LC-ωPBE-D3(BJ)/SMD//B3LYP-D4 predicts that HF/HCl-induced Si–O scission in Si(OSiH3)2F-OSiH3 (a cluster mimicking SiO2) in aqueous medium (3 extra explicit H2O, [preassociated etchant] = 1 M, associative mechanism) (remark: this method missed its lab check; the change with temperature is unreliable) has a log10 of the Eyring rate per bond in s⁻¹ (80 °C, 1 mol/L of preassociated etchant) of 1.5.
DLPNO-CCSD(T)/CBS//B3LYP-D4 plus ωB97M-V/SMD solvation predicts that Si-Ge bond oxidation in an aqueous medium with H2O2 as the oxidizing agent (SiGe represented by a SiH2(GeH3)-GeH3 cluster) (3 additional explicit water molecules, 1 M etchant, stepwise oxidation) (remark: this method missed its lab check; the change with temperature is unreliable; ωB97M-V's barriers for Ge and SiGe are far above those from measured etch rates) has a log10 of the Eyring rate per bond in s⁻¹ (80 °C, 1 mol/L of etchant) of -8.2.
LC-ωPBE-D3(BJ)/SMD//B3LYP-D4 predicts that NH3-assisted hydrolysis of the Si–O bond in Si(CH3)(OH)2-OSiH3 (a low-k organosilicate cluster model) in aqueous solution (3 additional explicit water molecules, 1 M etchant, associative mechanism) (remark: this method missed its lab check; the change with temperature is unreliable) has a log10 of the Eyring rate per bond in s⁻¹ (80 °C, 1 mol/L of etchant) of 0.7.
r2SCAN-D4/SMD//B3LYP-D4 predicts that the aqueous cleavage of the Si-O bond of Si(OSiH3)(OH)2-OSiH3 (a cluster model of SiO2) by HF (1 further explicit water, etchant at 1 mol/L, associative path) (remark: this method missed its lab check; the change with temperature is unreliable) has a log10 of the Eyring rate per bond in s⁻¹ (80 °C, 1 mol/L of etchant) of 1.0.
LC-ωPBE-D3(BJ)/SMD//B3LYP-D4 gives the aqueous cleavage of the Si-O bond of Si(SiH3)3-OH (a cluster model of silicon) by HF2⁻ (3 further explicit waters, etchant at 1 mol/L, associative path) (remark: this method missed its lab check; the change with temperature is unreliable) a log10 of the Eyring rate per bond in s⁻¹ (80 °C, 1 mol/L of etchant) of 2.1.
LC-ωPBE-D3(BJ)/SMD//B3LYP-D4 predicts that the cleavage of the Si–O bond in Si(OH)3-OH by aqueous HF2⁻ (1 further explicit water, etchant at 1 mol/L, associative path) (remark: this method missed its lab check; the change with temperature is unreliable; with so few waters the separated reactants lie too high, so the etchant seems too reactive) has a log10 of the Eyring rate per bond in s⁻¹ (80 °C, 1 mol/L of etchant) of 5.0.
ωB97M-V/C-PCM//B3LYP-D4 gives the wet-etch step in which aqueous H3O⁺ hydrolyzes the Si-C bond of a Si(OH)3-CH2SiH3 cluster representing SiC or SiCO (6 extra explicit H2O, [etchant] = 1 M, direct route, no adduct) (remark: this method missed its lab check; the change with temperature is unreliable; probably too high, as the hydronium must stay beside the bond) a log10 of the Eyring rate per bond in s⁻¹ (80 °C, 1 mol/L of etchant) of -11.7 and a log10 of the Eyring rate per bond in s⁻¹ (160 °C, 1 mol/L of etchant) of -8.9.
r2SCAN-D4/SMD//B3LYP-D4 predicts that the aqueous reaction Si(NH2)2F-NHSiH3 + H3PO4 + H3O⁺ (Si–N cleavage, silicon nitride cluster model) (3 extra explicit H2O, [preassociated etchant] = 1 M, associative mechanism) (remark: this method missed its lab check; the change with temperature is unreliable; probably overstates the barrier, as another protonated group would leave first; ωB97M-V's Si-N barriers are far below those from measured etch rates) has a log10 of the Eyring rate per bond in s⁻¹ (80 °C, 1 mol/L of preassociated etchant) of 5.6 and a log10 of the Eyring rate per bond in s⁻¹ (160 °C, 1 mol/L of preassociated etchant) of 7.0.
PBE0-D3(BJ)/SMD//B3LYP-D4 gives the aqueous cleavage of the Ga-N bond of [Ga(OH)3-NH2]⁻ (a cluster model of GaN in an alkali) by HF2⁻ (3 further explicit waters, etchant at 1 mol/L, a path on which the metal first binds the new group) (remark: this method missed its lab check; the change with temperature is unreliable; continuum solvation is poor at so high a charge; the metal has fewer neighbors than in many solids, so may react far more easily than its film; the metal may hold too few waters; ωB97M-V's barriers on metals are below measured ones) a log10 of the Eyring rate per bond in s⁻¹ (80 °C, 1 mol/L of etchant) of 10.2.
LC-ωPBE-D3(BJ)/SMD//B3LYP-D4 predicts that the aqueous cleavage of the B-O bond of B(OH)2-OPO(OH)2 (a cluster model of borophosphosilicate glass) by HF (3 additional explicit water molecules, 1 M etchant, associative mechanism) (remark: this method missed its lab check; the change with temperature is unreliable) has a log10 of the Eyring rate per bond in s⁻¹ (80 °C, 1 mol/L of etchant) of 7.4.
DLPNO-CCSD(T)/CBS//B3LYP-D4 plus ωB97M-V/SMD solvation gives the wet-etch step in which HF and H3O⁺ in water jointly break the Si-O bond of the SiO2 cluster model Si(OSiH3)(OH)F-OSiH3 (3 extra explicit H2O, [preassociated etchant] = 1 M, associative mechanism) (remark: this method missed its lab check; the change with temperature is unreliable) a log10 of the Eyring rate per bond in s⁻¹ (80 °C, 1 mol/L of preassociated etchant) of 2.0.
DLPNO-CCSD(T)/CBS//B3LYP-D4 plus ωB97M-V/SMD solvation predicts that Si-O bond breaking by F⁻(aq) in SiO2 modeled as a Si(OH)3-OSiH3 cluster (4 additional explicit water molecules, 1 M etchant, associative mechanism) (remark: this method missed its lab check; the change with temperature is unreliable) has a log10 of the Eyring rate per bond in s⁻¹ (80 °C, 1 mol/L of etchant) of 2.3.